| Compound | Symmetry | System | Functional | Remark | Result |
|---|---|---|---|---|---|
| Ca4Ni2RhC5 | C2/m | - | PBEsol+DMFT at 600 K with a fixed double counting, paramagnetic | - | DMFT bandgap E_g in the PM phase 0.0 eV; mass enhancement m*/m from DFT+DMFT 1.10; DMFT Sommerfeld coefficient C_el/T per formula unit 8.2 mJ/(mol K²); largest equal-time local moment ⟨m_z²⟩^(1/2) from dynamical mean-field theory (DMFT) 1.16 μB; maximum persistent local magnetic moment along one axis in the paramagnetic state (DMFT) 0.00 μB |
| Mn2FeIrP2 | Pmc2_1, orthorhombic | - | r²SCAN+DMFT at 600 K with a fixed double counting, paramagnetic | - | DMFT bandgap E_g in the PM phase 0.0 eV; largest equal-time local moment ⟨m_z²⟩^(1/2) from dynamical mean-field theory (DMFT) 3.36 μB; local magnetic moment at long times in dynamical mean-field theory 3.10 μB |
| LiMn4N4 | I4/m, tetragonal | u: 6.8, j: 0.95, double counting: following, bands: pbesol, kelvin: 600 | PBEsol+DMFT at 600 K with U = 6.8 eV and J = 0.95 eV, paramagnetic | - | DMFT bandgap E_g in the PM phase 0.0 eV; maximum persistent local magnetic moment along one axis in the paramagnetic state (DMFT) 3.61 μB; largest equal-time local moment ⟨m_z²⟩^(1/2) from dynamical mean-field theory (DMFT) 3.83 μB |
| TiV5C6 | C2/m, monoclinic | - | r²SCAN+DMFT at 600 K with a fixed double counting, paramagnetic | - | DMFT bandgap E_g in the PM phase 0.0 eV; mass enhancement m*/m from DFT+DMFT 1.20; instantaneous local moment (DFT+DMFT) 1.708 μB; local magnetic moment at long times in dynamical mean-field theory 0.10 μB |
| MnFePd6 | P4/mmm, tetragonal | - | PBEsol+DMFT at 600 K with a fixed double counting, paramagnetic | - | DMFT bandgap E_g in the PM phase 0.0 eV; instantaneous local moment (DFT+DMFT) 4.226 μB; local magnetic moment at long times in dynamical mean-field theory 4.15 μB |
| GdCo2Ni2B | Cmm2, orthorhombic | - | PBEsol+DMFT at 600 K with a fixed double counting, paramagnetic | - | DMFT bandgap E_g in the PM phase 0.0 eV; mass enhancement m*/m from DFT+DMFT 1.57; DMFT Sommerfeld coefficient C_el/T per formula unit 25.8 mJ/(mol K²); largest equal-time local moment ⟨m_z²⟩^(1/2) from dynamical mean-field theory (DMFT) 1.48 μB; maximum persistent local magnetic moment along one axis in the paramagnetic state (DMFT) 0.36 μB |
| Os3Rh | P-6m2 | - | PBEsol+DMFT at 600 K with a fixed double counting, paramagnetic | - | DMFT bandgap E_g in the PM phase 0.0 eV; mass enhancement m*/m from DFT+DMFT 1.07; DMFT Sommerfeld coefficient C_el/T per formula unit 8.2 mJ/(mol K²); instantaneous local moment (DFT+DMFT) 1.284 μB; local magnetic moment at long times in dynamical mean-field theory 0.10 μB |
| Fe3Ni4Ga | I4/mmm, tetragonal | - | r²SCAN+DMFT at 600 K with a fixed double counting, paramagnetic | - | DMFT bandgap E_g in the PM phase 0.0 eV; instantaneous local moment (DFT+DMFT) 2.597 μB; local magnetic moment at long times in dynamical mean-field theory 2.25 μB |
| Ni6InPb | P4/mmm, tetragonal | - | r²SCAN+DMFT at 600 K with a fixed double counting, paramagnetic | - | DMFT bandgap E_g in the PM phase 0.0 eV; largest equal-time local moment ⟨m_z²⟩^(1/2) from dynamical mean-field theory (DMFT) 0.99 μB; maximum persistent local magnetic moment along one axis in the paramagnetic state (DMFT) 0.20 μB |
| MnNb2O6 | Pbcn, orthorhombic | double counting: following, bands: r2scan, kelvin: 600 | r²SCAN+DMFT at 600 K with no U on the anions, paramagnetic | - | DMFT bandgap E_g in the PM phase 2.25 eV; maximum persistent local magnetic moment along one axis in the paramagnetic state (DMFT) 4.71 μB; largest equal-time local moment ⟨m_z²⟩^(1/2) from dynamical mean-field theory (DMFT) 4.74 μB |
| DyFe6GaGe5 | P-6m2, hexagonal | - | r²SCAN+DMFT at 600 K with a fixed double counting, paramagnetic | 4f levels left out; 4f moments left out | DMFT bandgap E_g in the PM phase 0.0 eV; instantaneous local moment (DFT+DMFT) 2.078 μB; local magnetic moment at long times in dynamical mean-field theory 1.27 μB |
| CaYNi | Cmcm | - | r²SCAN+DMFT at 600 K with a fixed double counting, paramagnetic | - | DMFT bandgap E_g in the PM phase 0.0 eV; mass enhancement m*/m from DFT+DMFT 1.04; DMFT Sommerfeld coefficient C_el/T per formula unit 5.1 mJ/(mol K²); largest equal-time local moment ⟨m_z²⟩^(1/2) from dynamical mean-field theory (DMFT) 0.96 μB; maximum persistent local magnetic moment along one axis in the paramagnetic state (DMFT) 0.02 μB |